Computed values

## 1 ML H(fcc)/Ru(0001), N atom (bonded to 2 C and Al) of intact adsorbed Al(NMe2)3, coverage 0.99 per nm²
r²SCAN on r²SCAN+rVV10 geometries results
remark: a bond of the surface opens; the hole is probably overscreened in this small cell
Q_Bader of N (final state, incl. core-hole charge): -1.27 e
increase in the adsorbate's Bader electron population with the core hole (an overestimate of the charge transfer): 0.48

## h-BN (P63/mmc), Si on B's site next to a vacancy of B, at the measured lattice, charge 0
r2SCAN results
Q_N (Bader, single atom at r = 3.9 Å from the defect centre): -2.23 e
Q_B (Bader, single atom at r = 3.9 Å from the defect centre): 2.21 e

## wurtzite GaN, Be incorporated on the Ga sublattice adjacent to F incorporated on the N sublattice, charge -1, atom: N with 1 Be at 1.75 Å and 3 Ga at 1.91 to 1.95 Å, 1.8 Å from the defect
r2SCAN results
ground-state Bader charge of N: -1.74 e
defect-induced change in the Bader charge on nitrogen: -0.13 e

## clean (10-10)-oriented AlN surface, surface N atom (bonded to 3 Al, and to Ga of the adsorbate; 0.1 Å above the adsorbate-free surface's top heavy atom; one of 2 alike) beside reacted GaEt3 (split into C4H10Ga (on Al and N) and C2H5 (on Al)), coverage 1.08 per nm²
r²SCAN on r²SCAN+rVV10 geometries results
remark: other products may be lower
Bader charge on N in the ground state: -2.23 e
Q_Bader of N (final state, incl. core-hole charge): -1.68 e
full span of initial-state N 1s XPS shifts within the set of like atoms (highest − lowest): 0.11 eV

## aminated monoclinic HfO2(001), with 3.8 bridging NH2 and 3.8 bridging OH per nm², surface N atom (bonded to 2 H and Hf, and to Cl of the adsorbate; 0.5 Å above the adsorbate-free surface's top heavy atom) beside intact adsorbed Cl2, coverage 0.95 per nm²
r²SCAN on r²SCAN+rVV10 geometries results
remark: the surface is metastable, as it has a lower form; at best metastable, as a reacted form is lower; a bond of the surface opens
Bader charge on N in the ground state: -1.14 e
Q_Bader of N (final state, incl. core-hole charge): -1.20 e

## beta-Si3N4 (0001) (clean surface), surface N atom (bonded to 3 Si; 0.4 Å below the adsorbate-free surface's top heavy atom; N-Si 1.72 to 1.87 Å) beside reacted MoF6 (split into F3Mo (on N) and 3 × F (on Si)), coverage 0.67 per nm²
r²SCAN on r²SCAN+rVV10 geometries results
remark: the surface is metastable, as it has a lower form; other products may be lower
Bader charge on N in the ground state: -2.24 e
Q_Bader of N (final state, incl. core-hole charge): -1.69 e

## bare NiSi(010), in the setting Pnma, whose b is the shortest axis, N atom (bonded to H, C and Si, and to Si of the surface) of intact adsorbed SiH2(NHtBu)2, coverage 0.44 per nm²
r²SCAN on r²SCAN+rVV10 geometries results
remark: the thin slab distorts; the surface is metastable, as it has a lower form
Bader charge on N in the ground state: -1.65 e
Q_Bader of N (final state, incl. core-hole charge): -1.47 e
increase in the adsorbate's Bader electron population with the core hole (an overestimate of the charge transfer): 0.53

## clean (110)-oriented GaAs surface, N atom (bonded to 2 C and Zr, and to Ga of the surface) of intact adsorbed ZrCp(NMe2)3, coverage 0.74 per nm²
r²SCAN on r²SCAN+rVV10 geometries results
Bader charge on N in the ground state: -1.28 e
Q_Bader of N (final state, incl. core-hole charge): -1.21 e
increase in the adsorbate's Bader electron population with the core hole (an overestimate of the charge transfer): 0.27

## (111)-oriented TiN with one NH on every N site of the next growth layer, surface N atom (bonded to 3 Ti, and to In of the adsorbate; level with the adsorbate-free surface's top heavy atom) beside the adsorbed product of the step N-H* + InMe3 → N-InMe2* + CH4, coverage 1.08 per nm²
r²SCAN on r²SCAN+rVV10 geometries results
remark: an idealized termination; the product may have lower forms
Bader charge on N in the ground state: -1.52 e
Q_Bader of N (final state, incl. core-hole charge): -1.33 e